## Nb4InC2S (space group P-6m2)
r²SCAN results
ΔEf: -0.74 eV/atom

## V12Ga3Sn (space group Pmmm)
r²SCAN results
ΔEf: -0.20 eV/atom

## HfCo4Sn (space group F-43m)
r²SCAN results
ΔEf: -0.15 eV/atom

## CaPb3I8 (space group R-3m)
r2SCAN+rVV10 results
ΔEf: -1.01 eV/atom

## CrAm6Si2S14 (space group P3)
r²SCAN results
ΔEf: -1.65 eV/atom

## ZrPd14In (space group P4/mmm)
r²SCAN results
ΔEf: -0.35 eV/atom

## Sc8GeAs3Te4 (space group R-3m)
r²SCAN results
ΔEf: -1.44 eV/atom

## Tl3PrTm2Se6 (space group C2/m)
r2SCAN+rVV10 results
ΔEf: -1.58 eV/atom